Calculated properties

We ran DD-PBE0 on HSE06 geometries on Sn on Si's site next to interstitial Li in alpha-quartz SiO2 (P3221) (charge 0, spin 1/2, about C1 symmetry, nucleus: Li with 4 O at 1.83 to 2.00 Å and 1 Si at 2.59 Å, part of the defect, 2.9 Å from the atom with the most spin) and found that its ⁷Li isotropic hyperfine coupling constant is 0.75 MHz, its axial component b of the ⁷Li hyperfine tensor (A∥ = A_iso + 2b) is 0.91 MHz, its C_Q(⁷Li) is -0.14 MHz and its ∫(ρ↑ − ρ↓) dV over the atom's Voronoi cell is 0.002 electrons. When perovskite CaTiO3 with 1 In for Ti and 1 F for O in 8 formula units (lowest arrangement found, stress-free, space group P1, pseudocubic axes a ≤ b ≤ c) is calculated with r2SCAN+rVV10 (remark: not checked against measurements; functionals disagree on how polar it is; includes local shifts around the defects), the average Ti polar off-centering along a is 0.030 angstrom, the mean Ti polar displacement along the b axis is 0.035 angstrom and the mean Ti polar displacement along the c axis is 0.040 angstrom. When the band of the bend of OH bonded to two Hf and Mo (the lower in wavenumber of 2 such; one mode per cell) at the reacting site before the step O-H* + O-MoO2Cl* → (O)2MoO2* + HCl (earlier: MoO2Cl2 binds at O-H and loses Cl as HCl) on hydroxylated m-HfO2(001) surface at a bridging OH coverage of 7.6 nm⁻² (slab model with a cell area of 1.1 nm²) is calculated with r2SCAN+rVV10 (remark: such values missed their lab check in r2SCAN+rVV10; less sure, as it couples to atoms that were held), the ν̃_harm is 603 cm-1. We ran RPBE//r2SCAN+rVV10 on the reaction W(CO)5* → W(CO)4* + CO* (further dissociation; following W(CO)6 → W(CO)5* + CO*; the grafted W is bonded to four W of the surface) on adsorbate-free W(110) (1.13 nm² simulation cell) (remark: not checked against measurements) and found that its forward barrier, highest climb from a minimum to a saddle point is 0.15 eV and its reverse activation energy is 0.05 eV. We ran r2SCAN meta-GGA on Se-doped 3C-SiC (F-43m) with 3.12% of the Si sites substituted (1.5×10²¹ cm⁻³) (r2SCAN cell size and shape kept as before doping, periodically spaced neutral dopants, local point group -43m) (remark: the same calculation in HSE06 missed its lab check; another form is close in energy, and other methods may prefer it) and found that its relative SOC correction to m_opt for the undoped host with rigid bands at the same electron concentration n is 0.0 %. When the reaction SiHCl2* → SiHCl* + Cl* (decomposition of an adsorbed fragment; the group's Cl moves to a surface Si atom that is bonded to its site, and its Si atom bonds to a surface Si atom that is bonded to its site) at neighbouring atoms of two dimers in one row (Si-SiHCl2 and Si-H) on Si(001) 2×1 surface without co-adsorbates (2.36 nm² simulation cell) is calculated with transition-state theory on rev-vdW-DF2//r2SCAN+rVV10 (remark: r2SCAN+rVV10 missed its lab check on barriers; the reference surface isn't in its lowest form; the reference surface relaxed to a lower form), the log10 of the rate constant in s⁻¹ at 400 °C is 7.2, the log10 of the rate constant in s⁻¹ at 600 °C is 8.5, the log10 of the rate constant in s⁻¹ at 800 °C is 9.3 and the log10 of the rate constant in s⁻¹ at 1000 °C is 9.9. When the gas-phase reaction MoO2(acac)2 + C6H5OH → MoO(OC6H5)(acac)2(OH) (second reactant: a molecular model of a phenolic hydroxyl; surface modeled: an oxidised carbon mask, or a resist; acac: acetylacetonate) is calculated with ωB97M-V//ωB97X-D3(BJ) (remark: not checked against measurements), the activation enthalpy ΔH‡ at 298 K for the singlet pathway from isolated reactants is 88.0 kJ/mol. We ran r2SCAN meta-GGA on an O atom (bonded to 4 Zn; 3.97 Å from the defect) at an O vacancy (charge 0; the missing O was bonded to 4 Zn; nearest metals Zn at 1.7 Å, Zn at 1.8 Å, Zn at 2.0 Å, Zn at 3.1 Å and Zn at 3.3 Å) in a-Ga-Zn-O (cation ratio Ga:Zn = 1:2) (remark: such values missed their lab check; a learned potential made the glass) and found that its ¹⁷O C_Q is -1.94 MHz and its asymmetry η_Q of the quadrupole coupling tensor is 0.47. We ran r2SCAN meta-GGA on an O atom (of a hydroxyl; neighbours Zn at 1.90 Å (which has 4 O), Zn at 2.06 Å (4 O), In at 2.32 Å (6 O); H at 1.008 Å; 1.01 Å from the defect) at interstitial H (charge +1; as a hydroxyl; nearest metals Zn at 2.4 Å, Zn at 2.6 Å, Zn at 2.8 Å, Ga at 2.9 Å and In at 3.0 Å) in amorphous indium gallium zinc oxide with an atomic ratio of In:Ga:Zn = 1:1:2 (remark: not checked against measurements; a learned potential made the glass; includes a lasting rearrangement of the glass; without the cell's charged background, about 0.2 eV higher per unit of positive charge; with the core hole its sign may differ) and found that its O 1s binding energy shift in the initial-state approximation, relative to the O mean in the pristine film is 0.85 eV and its O 1s binding energy shift in the initial-state approximation, relative to the same atom without the defect is 1.75 eV. When an ordered monolayer of the carboxylic acid C8H8O2 (R-COOH → RCOO* + ½ H2, R = benzyl) on bare Ru(0001) substrate is calculated with BEEF-vdW on rev-vdW-DF2 geometries (remark: this kind of calculation missed its lab check), the molecular areal density of lowest energy per molecule (candidates 3.17, 3.97 and 4.54) is 3.97 molecules/nm². We ran ωB97M-V/C-PCM//B3LYP-D4 on the OH⁻-induced splitting of the Si–N bond of the water-solvated silicon nitride cluster Si(OH)3-NHSi(NH2)3 (extra explicit waters: 3, etchant: 1 M, mechanism: associative) (remark: this method missed its lab check; the change with temperature is unreliable; ωB97M-V's Si-N barriers are far below those from measured etch rates) and found that its log10 of the Eyring rate constant per bond (s⁻¹) at 80 °C and 1 M etchant is 2.8. When P-4m2 GaAlAs2 with 6.8×10²⁰ Mg atoms/cm³ occupying 6.25% of the Al positions (neutral dopants arranged periodically in an ordered alloy, fixed undoped r2SCAN cell, without spin-orbit interaction) is calculated with LAK on r2SCAN geometries (remark: not checked against measurements), the energy of the Γ valley above the CBM (undoped) is 0.143 eV, the change with doping in the energy of the zone-centre valley relative to the conduction band edge is -0.007 eV, the energy of the conduction valley at 0.94 of the way from Γ to M relative to the band edge in the undoped host is 0.248 eV and the shift on doping of the conduction valley located 0.94 of the way from Γ to M relative to the conduction band minimum is 0.018 eV.